HSE06 on r²SCAN geometries predicts that a Zn atom (bonded to 4 O; 3.93 Å from the defect) at an O vacancy with one H 2.4 Å away (charge -1; as H on metal; the missing O was bonded to 1 Ga and 3 Zn; the metals nearest to the vacant site are Zn at 1.6 Å, Ga at 1.8 Å, Zn at 2.0 Å, Zn at 2.5 Å and Zn at 3.5 Å) in amorphous Ga-Zn-O with Ga:Zn = 1:2 (remark: such values missed their lab check; a learned potential made the glass; metals trap two of the electrons, and in HSE06 such forms are almost never as stable as charge +1) has a ⁶⁷Zn quadrupolar coupling constant C_Q of 24.1 MHz.
r²SCAN ΔSCF on r²SCAN+rVV10 geometries predicts that a C atom (in a molecule with no bond to the surface; bonded to 3 H and O) of intact adsorbed MeOH on NH$_2$/NH-terminated a-Si$_3$N$_4$ (4.3 NH$_2$ nm⁻², 4.3 NH nm⁻²) (adsorbed at an areal density of 0.86/nm²) (remark: not checked against measurements; one small patch, and a learned potential made the glass; the surface is metastable, as it has a lower form) has a shift in carbon 1s binding energy from that of C bonded to 3 H and O in methanol vapor of -1.88 eV, an initial-state part of the C 1s shift (relative to C bonded to 3 H and O in gaseous MeOH) of -0.48 eV and a final-state (screening) part of the C 1s shift (relative to C bonded to 3 H and O in gaseous MeOH) of -1.40 eV.
GGA-PBEsol predicts that La,Ce-codoped polar orthorhombic (Pca2_1) Hf$_{0.5}$Zr$_{0.5}$O$_2$ with La on 6.25% and Ce on 3.12% of the cation sites and compensating vacancies on 1.56% of the O sites (stress-free, one Zr$_{15}$Hf$_{14}$La$_2$CeO$_{63}$ SQS, most favourable unconstrained ferroelectric reversal path identified in a cell of 32 f.u.) (remark: not checked against measurements) has a ΔE$_{sw}$ (switching barrier) of 32.6 meV per formula unit.
HSE gives Zn on a lattice site complexed with C on a lattice site in diamond cubic elemental silicon (ground-state structure at each charge state q) a (-1/-2) charge transition level above the VBM of 0.67 eV, a pressure coefficient of ε(-1/-2) − E$_V$ of -5 meV/GPa and a pressure coefficient of E$_C$ − ε(-1/-2) of -13 meV/GPa.